Computed values

Task: estimate the DD-RSH-CAM result for a potassium interstitial in GaP.
Answer: shortest K–Ga separation, defect charge +1 2.60 angstrom